Calculated properties

## amorphous 1:1:4 indium-gallium-zinc oxide, Zn atom (bonded to 4 O at 1.90 to 2.06 Å) (the lower in coupling of 2 such), pristine, quenched model 2
HSE06 on r²SCAN geometries results
remark: such values missed their lab check; a learned potential made the glass
quadrupole coupling C_Q of ⁶⁷Zn: -26.3 MHz

## Re adatom on a free-standing 1H-MoS<sub>2</sub> monolayer with a nearest-neighbour S divacancy in the top layer
rev-vdW-DF2 on r²SCAN+rVV10 geometries results
remark: the same calculation in r2SCAN+rVV10 missed its lab check; a second code binds it more weakly; a lower state that displaces an atom of the sheet isn't counted
binding energy (at its deepest site, against the free atom, positive if bound): 5.21 eV

## HfF4(100), reaction Hf* + 4 F* + 3 CF3COOH(g) → Hf vacancy + HfF(CF3COO)3(g) + 3 HF(g) at a top Hf atom (originally bonded to 6 F), 1.52 nm² cell
r²SCAN+rVV10 results
remark: this method missed its lab check on which materials etch
overall reaction energy per atom removed: 4.09 eV

## substitutional F at the O site in amorphous InGaZnO<sub>4</sub> quenched at 3 K/ps, in place of an O atom that had three In nearest neighbors at 2.06, 2.09 and 2.10 Å
HSE06 (relaxed in HSE06) results
remark: a learned potential made the glass; not checked against measurements; one site in one model
transition level below conduction band (+1/-1): -0.27 eV

## Si(100)-(2×1), with one OH and one H on each dimer, and every OH on the same side of the row
r²SCAN+rVV10 results
remark: a thin slab's edges, which may be those of its other face
valence band maximum relative to the vacuum level: -4.87 eV
conduction band minimum relative to the vacuum level: -3.56 eV

## amorphous 4:2:3 indium-gallium-zinc oxide, O atom (bonded to 1 In and 3 Zn; 3.71 Å from the defect) at interstitial H (charge +1; as a hydroxyl; nearest metals Zn at 2.4 Å, Zn at 2.5 Å, Zn at 2.6 Å, In at 2.8 Å and In at 3.6 Å)
DFT (r2SCAN) results
remark: not checked against measurements; a learned potential made the glass; includes a lasting rearrangement of the glass; without the cell's charged background, about 0.2 eV higher per unit of positive charge; with the core hole its sign may differ
initial-state O 1s binding-energy shift (relative to its element's mean in the defect-free film): -0.07 eV
initial-state O 1s binding-energy shift (relative to the same atom without the defect): -0.06 eV

## WF<sub>6</sub>(ads) on freestanding ML-WS<sub>2</sub>, non-dissociative adsorption, θ = 0.72 nm⁻²
r²SCAN+rVV10 results
remark: not checked against measurements
adsorption energy (negative if bound): -0.29 eV

## iPrOH adsorbed on α-quartz SiO2(0001) with 9.7 geminal silanols per nm², non-dissociative adsorption, θ = 0.70 nm⁻²
r²SCAN+rVV10 results
deformation energy of the surface: 0.31 eV
deformation energy of the adsorbate: 0.02 eV
interaction energy of the deformed adsorbate and surface: -1.08 eV
nonlocal dispersion term of the adsorption energy: -0.21 eV

## conversion of surface-bound cyclo[CH<sub>2</sub>CH<sub>2</sub>CH<sub>2</sub>CH<sub>2</sub>CH] to surface-bound cyclo[CH<sub>2</sub>CH<sub>2</sub>CH<sub>2</sub>CHCH] and one hydrogen adatom on the scandium/silicon-terminated (010) face of ScSi (cell edges c < a < b)
r²SCAN+rVV10//rev-vdW-DF2 results
remark: not checked against measurements; the program warned about an electronic state
reaction energy (each species adsorbed separately): 0.41 eV

## amorphous 2:1:3 indium-gallium-zinc oxide, Zn atom (neighbours O at 1.90, 1.98 and 1.98 Å; H at 1.76 Å; nearest metal Zn at 2.99 Å; 1.76 Å from the defect) at an O vacancy holding one H (charge -1; as H on metal; the missing O was bonded to 2 In and 2 Zn; nearest metals Zn at 1.9 Å, In at 1.9 Å, Zn at 2.3 Å, In at 2.6 Å and Zn at 3.7 Å)
LAK ΔSCF on r²SCAN geometries results
remark: not checked against measurements; a learned potential made the glass; it may ionize in a larger cell; metals trap two of the electrons, and in HSE06 such forms are almost never as stable as charge +1; without the cell's charged background, about 0.2 eV higher per unit of positive charge
core-level Zn 2p binding-energy shift (relative to its element's mean in the defect-free film): 0.46 eV

## the reaction CHCHCO* + O* → CCHCO* + OH* on Rh(111)
r²SCAN+rVV10//rev-vdW-DF2 results
remark: not checked against measurements; the slab's lower magnetic state isn't used
reaction energy (each species adsorbed separately): 0.20 eV

## Cu in Fm-3m, strained along the (100) plane normal, no lateral cell relaxation
DFT (r2SCAN) results
volume change (at 1.2% tensile strain): 1.2 %
volume change (at 3% tensile strain): 3.0 %
volume change (at 6% tensile strain): 6.0 %
volume change (at 9% tensile strain): 9.0 %
volume change (at 12% tensile strain): 12.0 %
volume change (at 15% tensile strain): 15.0 %

## wurtzite Al0.67Sc0.33N with Ti on 4.17% of the cation sites and C on 4.17% of the anion sites, stress-free, one quasi-random Al30Sc16Ti2C2N46 cell, lowest unconstrained path found for polarization reversal in 48 formula units
HSE06 on r²SCAN+rVV10 geometries results
remark: not checked against measurements
switching barrier: 66.9 meV per formula unit

## amorphous HfO2 with 6.7 OH per nm², carrying the product of MoOCl4 → MoOCl3* + Cl*, reaction MoOCl3* + H2 → MoHCl3(OH)* (with further changes of bonds), 1.19 nm² cell, gas at 10 Pa
transition-state theory on ωB97M-V//r²SCAN+rVV10 results
remark: not checked against measurements; one patch of a glass that a learned potential made; other bonds change too; the precursor's own reaction is doubtful; the reference surface relaxed to a lower form; with estimated vibrations
log10 of the rate constant of the reaction from the adsorbed state in s⁻¹ (250 °C): -10.3

## non-crystalline Si<sub>3</sub>N<sub>4</sub> with 4.3 surface NH<sub>2</sub> and 4.3 surface NH per square nanometer, HfI4 adsorbed, 1.16 nm² periodic slab, gas held at 10 Pa
transition-state theory on HSE06-D3(BJ)//r²SCAN+rVV10 results
remark: not checked against measurements; includes a surface proton's move; one patch of a glass that a learned potential made; the slab has a lower form
log10 of the equilibrium fractional coverage by the intact molecule, ignoring reactions (250 °C): 0.0

## amorphous In-Ga-Zn oxide (In:Ga:Zn = 1:3:6), O atom (bonded to 2 In and 2 Zn; 3.80 Å from the defect) at interstitial H (charge +1; as a hydroxyl; nearest metals Zn at 2.4 Å, Zn at 2.5 Å, Zn at 2.7 Å, Ga at 2.9 Å and In at 2.9 Å)
DFT (r2SCAN) results
remark: such values missed their lab check; a learned potential made the glass
quadrupole coupling C_Q of ¹⁷O: 2.06 MHz
field-gradient asymmetry η: 0.89

## the reaction W((CH3)3CN)(N(CH3)2)* → W((CH3)3CN)* + N(CH3)2* on W(110)
r²SCAN+rVV10//rev-vdW-DF2 results
remark: this method puts whole depositions too far uphill; a bond is so stretched that an adsorbate may be little more than its pieces; a ligand is bound by another atom than usual
reaction energy (each species adsorbed separately): 0.09 eV

## fcc Cu(111) / fcc Ir(111) interface, sequence from the lowest layer up, 13:12 near-coincidence of surface cells, strains within 1.7%, 16° rotation between one crystal's close-packed rows and the next's
r²SCAN + Landauer transport results
remark: this method missed its lab check; an idealized interface
specific resistance: 0.486 fΩ m²
mean electron reflection probability (incident from the lower Cu): 24.4 %
mean electron reflection probability (incident from the upper Ir): 57.1 %
Landauer conductance per area: 0.8395 ×10¹⁵ S/m²

## β-Ga2O3 in C2/m, interstitial Co
hybrid DFT (HSE06) results
remark: a lower state may be missing; less sure for a partly filled d or f shell; the host's gap may be too narrow; this method missed its lab check
transition level above valence band (+3/+2): 1.18 eV
transition level below conduction band (+3/+2): 3.04 eV
transition level above valence band (+2/+1): 3.13 eV
transition level below conduction band (+2/+1): 1.10 eV

## perovskite SrHfO<sub>3</sub> with 6 Sr replaced by Ba in a supercell of 8 formula units, stress-free crystal modeled by one SQS with P2/m symmetry, pseudocubic lattice constants a ≤ b ≤ c
DFT-PBEsol results
remark: the same calculation in PBEsol on the r2SCAN+rVV10 structure missed its lab check; its symmetry isn't settled
optical permittivity along a: 4.64
optical permittivity along b: 4.64
optical permittivity along c: 4.71

## interstitial hydrogen in amorphous gallium zinc oxide (Ga:Zn = 5:1), electron chemical potential at the CBM, ½H<sub>2</sub> as the reservoir
hybrid DFT (HSE06) results
remark: a learned potential made the glass; not checked against measurements; some of its traps are shallow in r2SCAN, and may ionise in a larger cell
standard deviation over sites of the formation energy (charge -1): 0.30 eV

## the gas-phase reaction AlH2F → AlHF + H
a collision-limit estimate on PBE0-D3(BJ) with Lindemann falloff results
remark: not checked against measurements
log10 of an upper bound on the rate constant in s⁻¹ (300 °C, in 100 Pa of N2): -18.2

## SrIn<sub>2</sub> intermetallic in P6<sub>3</sub>/mmc, r2SCAN-relaxed structure
DFT (r2SCAN) results
product ρλ of resistivity and mean free path (constant mean free path, along a): 88.1 ×10⁻¹⁶ Ω m²
product ρλ of resistivity and mean free path (constant mean free path, along c): 204 ×10⁻¹⁶ Ω m²
product ρλ of resistivity and mean free path (constant mean free path, from the conductivity's mean over directions): 109 ×10⁻¹⁶ Ω m²

## magnesium oxide (MgO) in Fm-3m, tin atom occupying a magnesium lattice site (SnMg), defect charge +2, carrier-phonon scattering not included
PBEsol (partly with r²SCAN force constants) + T-matrix and Boltzmann transport results
remark: the same calculation in r2SCAN missed its lab check on dopants that give free carriers; the defect's scattering is probably a little low
lattice thermal conductivity at 300 K (1e17 defects/cm³): 54.2 W/(m K)
lattice thermal conductivity at 300 K (1e18 defects/cm³): 53.9 W/(m K)
lattice thermal conductivity at 300 K (1e19 defects/cm³): 51.4 W/(m K)
lattice thermal conductivity at 300 K (1e20 defects/cm³): 38.3 W/(m K)
lattice thermal conductivity at 300 K (1e21 defects/cm³): 16.4 W/(m K)

## magnesium- and tantalum-codoped wurtzite AlN, with 25% and 12.5% of cation sites occupied, respectively, (0001) film, ε<sub>xx</sub> = ε<sub>yy</sub> = +2%, single SQS cell (Al<sub>30</sub>Mg<sub>12</sub>Ta<sub>6</sub>N<sub>48</sub>)
r²SCAN+rVV10 results
density: 4.293 g/cm³
effective polar phonon frequency (perpendicular to c): 588 cm-1
effective polar phonon frequency (along c): 501 cm-1

## gas-phase dissociation GaMe2(OCH2CF3) → GaMe(OCH2CF3) + CH3
ωB97M-V//ωB97X-D3(BJ) results
remark: not checked against measurements
bond dissociation energy at 0 K: 3.24 eV

## Hf<sub>0.5</sub>Zr<sub>0.5</sub>O<sub>2</sub>:Mg (3.12 cat%) in the monoclinic P21/c phase with compensating V_O on 1.56% of sites, epitaxial constraint: polar phase (111), biaxial strain -2%, orientation of lowest energy for this phase, 1 SQS, Zr<sub>16</sub>Hf<sub>15</sub>MgO<sub>63</sub>
r²SCAN+rVV10 results
remark: not checked against measurements; the monoclinic phase is strongly distorted
shortest edge of the pseudocubic cell: 5.042 Å
middle edge of the pseudocubic cell: 5.147 Å
longest edge of the pseudocubic cell: 5.332 Å

## lanthanum nickel silicide (La<sub>3</sub>Ni<sub>4</sub>Si<sub>4</sub>) in Immm, structure optimized with r2SCAN, axes chosen so that c > b > a
r²SCAN + Boltzmann transport with a constant mean free path results
remark: not checked against measurements
transverse orbital magnetoresistance Δρ/ρ (averaged over three axes, with field times mean free path at 100 T nm): 2.8 %
transverse orbital magnetoresistance Δρ/ρ (averaged over three axes, with field times mean free path at 1000 T nm): 65 %
longitudinal orbital magnetoresistance Δρ/ρ (averaged over three axes, with field times mean free path at 100 T nm): 0.94 %
longitudinal orbital magnetoresistance Δρ/ρ (averaged over three axes, with field times mean free path at 1000 T nm): 15 %

## scandium silver germanide (ScAgGe) in P-62m, r2SCAN-relaxed structure
hybrid DFT (HSE06) results
ballistic conductance per area (across the (0001) plane): 0.111 ×10¹⁵ S/m²
ballistic conductance per area (across the (10-10) plane): 0.0446 ×10¹⁵ S/m²
ballistic conductance per area (across the (11-20) plane): 0.0436 ×10¹⁵ S/m²
ballistic conductance per area (across the (10-11) plane): 0.0967 ×10¹⁵ S/m²

## the reaction Ir(MeCp)(chd)(g) + 3/4 HCHO(g) → Ir(s) + cyclo[C(CH2)CHCHCHCH](g) + C6H6(g) + 3/4 CH4(g) + 3/4 H2O(g), chd: 1,3-cyclohexadiene
rev-vdW-DF2 results
remark: this method missed its lab check, putting depositions too far uphill
electronic reaction energy: -1.13 eV
reaction free energy with each gas at 1 bar (200 °C): -2.49 eV
reaction free energy with each gas at 1 bar (300 °C): -2.75 eV
reaction free energy with each gas at 1 bar (400 °C): -3.02 eV

## amorphous 2:1:1 indium-gallium-zinc oxide, O atom (bonded to 1 In, 2 Ga and 1 Zn; 3.59 Å from the defect) at interstitial H (charge -1; as H on metal; nearest metals Zn at 1.6 Å, Zn at 1.7 Å, In at 2.6 Å, Ga at 2.9 Å and Zn at 3.2 Å)
HSE06 on r²SCAN geometries results
remark: such values missed their lab check; a learned potential made the glass; usually not the lowest form at this charge; includes a lasting rearrangement of the glass
quadrupole coupling C_Q of ¹⁷O: -3.25 MHz

## gaseous WO(OH), name: hydroxooxotungsten
binary-encounter-Bethe (BEB) theory on Hartree-Fock orbitals with an ωB97M-V threshold results
remark: not checked against measurements; Hartree-Fock's electronic state may differ from DFT's
electron-impact ionization rate coefficient (Maxwellian electrons, kT = 2 eV): 2.4e-16 m³/s
electron-impact ionization rate coefficient (Maxwellian electrons, kT = 3 eV): 1.7e-15 m³/s
electron-impact ionization rate coefficient (Maxwellian electrons, kT = 5 eV): 1.1e-14 m³/s
electron-impact ionization rate coefficient (Maxwellian electrons, kT = 10 eV): 5.3e-14 m³/s